crystal & symmetry & case & theory & remark & result \\
\hline
SrZrPI & R3m & Na substituting for Sr, 1 in 7 & r2SCAN meta-GGA & doubtful: the average over energy may be far from the value at the Fermi level itself, and can even change the other way & density of states N(E) averaged over approximately E$_{F}$ ± 0.4 eV 0.475 states/eV per atom \\
Rb2NaCrF6 & Fm-3m & (110) surface, 11.9 Å film & HISS & - & computed band gap E$_{g}$ 6.4 eV \\
RbInSeS & P2/m & - & MN15 & doubtful: it includes the strain energy of another functional's geometry & mixing enthalpy with respect to R-3m RbInS$_{2}$ and R-3m RbInSe$_{2}$ 15.90 meV per atom \\
B$_{2}$C$_{2}$FeMn$_{3}$ & Pm & - & HSE06 hybrid DFT & doubtful: the cell and its end members may not have kept one structure & mixing enthalpy with respect to Pm Mn$_{3}$FeB$_{4}$ and Pm Mn$_{3}$FeC$_{4}$ -124.9 meV per atom \\
Ga3As2Sb & P31m & (10-10) surface, 12.3 Å film & HISS & - & E$_{vac}$ − E$_{CBM}$ 3.7 eV \\
Ni$_{2}$ScZr$_{2}$ & P4/mbm & (100) surface plane, 10.9 Å film & r2SCAN meta-GGA & - & computed band gap E$_{g}$ 0.0 eV \\
C15 Co$_{2}$Nb & Fd-3m & Co-site Be ($\mathrm{Be_{Co}}$), 1 in 16 & DFT (PBEsol) & - & density of states N(E) averaged over approximately E$_{F}$ ± 0.4 eV 1.417 states/eV per atom \\
AsIn$_{4}$NP$_{2}$ & Cm & (010) surface plane, 4.0 Å film & r2SCAN+rVV10 & - & surface energy γ 0.6 J/m^2 \\
Al$_{4}$GaPt & Fddd & - & DFT (PBEsol) & doubtful & density of states N(E) averaged over approximately E$_{F}$ ± 0.4 eV 0.250 states/eV per atom \\
H$_{4}$Na$_{2}$NiO$_{10}$Se$_{2}$ & P-1 & O-site P ($\mathrm{P_{O}}$) (site 4 of 5), 1 in 20 & DFT (PBEsol) & - & net spin magnetic moment per cell 5 μ_B; maximum site-projected spin moment 1.603 μ_B \\
Bi$_{4}$CaY$_{3}$ & P2/c & (010) surface plane, 8.8 Å film & MACE-MPA-0 (machine-learned potential) & - & surface energy γ 0.6 J/m^2 \\
CuPt$_{3}$ & R-3m & (10-10) surface plane, 6.3 Å film & DFT (PBEsol) & - & density of states N(E) averaged over approximately E$_{F}$ ± 0.2 eV 1.356 states/eV per atom \\